{"formula": "Mo3Si", "sg": "Pm-3n, No. 223", "case": "oxygen trapped by the silicon vacancy, O coordinated to 4 Mo, one Mo atom shifted from its own site onto the Si sublattice, vacancy formation energy included, O referenced to O2 gas and removed Si to elemental Si", "xc": "DFT (r2SCAN)", "remark": "not checked against measurements", "solution energy without ZPE correction [eV]": 2.11, "ZPE-corrected solution energy [eV]": 2.15}
{"formula": "Si4O5N2 with an amorphous structure", "case": "one N2 molecule, most favorable site in one cell, center to nearest glass atom 3.17 Å before insertion, shortest contact after insertion 3.05 Å for N–O", "xc": "r²SCAN on r²SCAN+rVV10 geometries", "remark": "not checked against measurements; a learned potential made the glass", "solution energy (relative to the free gas, negative if bound) [eV]": -0.05}
{"formula": "Ni3Si", "sg": "Pm-3m, No. 221", "case": "O(i) defect, lowest-energy site, O coordinated by 1 Si and 3 Ni, relative to gas-phase O2", "xc": "RPBE on rescaled r²SCAN geometries", "remark": "not checked against measurements", "solution energy without ZPE correction [eV]": 1.27, "solution energy with zero-point vibrational energy (ZPVE) evaluated at the r2SCAN level [eV]": 1.34}
{"formula": "V", "sg": "Im-3m, No. 229", "case": "one nitrogen atom captured by a single vacancy, N coordination: 5 V, incl. E_f(vacancy), N source: NH3, H2 released", "xc": "r²SCAN+rVV10 on rescaled r²SCAN geometries", "remark": "not checked against measurements; run without spin, though r2SCAN would give the crystal moments; a site further from the vacancy may bind it more", "solution energy without ZPE correction [eV]": 0.43, "solution energy with zero-point vibrational energy (ZPVE) evaluated at the r2SCAN level [eV]": 0.01}